First-principles data

With DFT-LDA, we obtain for a (001)-cut slab of Li<sub>2</sub>AgSn<sub>2</sub> (about 10 Å thick (on the ordered crystal's own axes)) a work function Φ of 4.12 eV.
With RPBE, we obtain for a (001)-cut slab of PdAg<sub>2</sub> (about 9 Å thick ({110} on the underlying cubic axes), with Li for the outermost Ag) a work function Φ of 2.64 eV.
Calculations on the (11-20) surface of Ti2NP (space group R-3m) (6.4 Å film) with DFT (PBE) yield a work function Φ of 4.02 eV.
With DFT-LDA, we obtain for the (11-20) facet of rhombohedral Ag (elemental silver) (space group R-3m, #166) (7.1 Å film) a work function Φ of 4.47 eV. When Ag (Fm-3m) is measured, the work function is 4.3 eV (approximate).
With DFT-LDA, we obtain for the (010) facet of orthorhombic TaFeP (space group Pnma, #62) (5.3 Å film) (remark: doubtful) a work function Φ of 4.83 eV.
With DFT (PBEsol), we obtain for the (010) facet of monoclinic ordered Zr<sub>0.5</sub>Ti<sub>0.5</sub>N (space group C2/m, #12) (9.3 Å film) a work function Φ of 2.76 eV.
Calculations on the (001) facet of monoclinic NiSeS (space group P2<sub>1</sub>/c, #14) (5.7 Å film) with DFT (PBEsol) yield a work function Φ of 5.02 eV.
Calculations on the (11-20) facet of δ′-niobium mononitride (4.5 Å film) with r2SCAN+D3(BJ) yield a work function Φ of 3.99 eV. Experimentally, NbN (phase not stated) has a work function of 3.92 eV.
Calculations on the (110) facet of orthorhombic IrCuAl<sub>2</sub> (space group Cmme, #67) (4.3 Å film) with PBE+rVV10L yield a work function Φ of 4.75 eV.
Calculations on the (10-11) facet of Ni3Sn-type Mg<sub>0.75</sub>Cd<sub>0.25</sub> (14.9 Å film) with DFT (PBE) yield a work function Φ of 3.81 eV.
With DFT-LDA, we obtain for substitutional arsenic on the selenium site in a sheet of Sb<sub>2</sub>SeTe<sub>2</sub> (under +1.2% of biaxial strain in its plane, 1 in 7) a work function Φ of 5.09 eV.
With r2SCAN meta-GGA, we obtain for the (10-10) surface of TiNiGa (space group P-62m) (5.8 Å film) a work function Φ of 4.32 eV.
With DFT (PBE), we obtain for the (11-20) facet of trigonal SrSi<sub>2</sub> (strontium disilicide) (space group P-3m1, #164) (5.9 Å film) a work function Φ of 3.57 eV.
With DFT (PBEsol), we obtain for the (010) facet of orthorhombic TiMoCo (space group Ima2, #46) (5.8 Å film) a work function Φ of 3.72 eV.
Calculations on the (10-10) surface of α-NiS (space group P63/mmc) (9.0 Å film) with DFT (PBE) yield a work function Φ of 5.37 eV.
With WC, we obtain for a 2D sheet of Fe<sub>4</sub>S<sub>2</sub>TeSe a work function Φ of 4.87 eV.